Calculated properties

hybrid DFT (HSE06) gives three-coordinated Ge defect (2 × Ge, 1 × O neighbors) near the interface of Ge(001) with Al2O3 (0.3 Å into the Ge from interface 2, the lower (001) face of Ge against Al2O3, total charge 0, reaction: Ge-H + HF → Ge-F + H2) (remark: one path at one site in one model; the reactants have a lower arrangement; not checked against measurements) a forward barrier of 1.39 eV.
PBEsol on r2SCAN geometries predicts that an extra Pt atom in amorphous Ru80P20 (relaxed from the largest voids, mean over sites) (remark: the same calculation in r2SCAN missed its lab check; a learned potential made the glass; single hops understate the barrier to diffusion) has a barrier of the easiest single hop of 1.31 eV.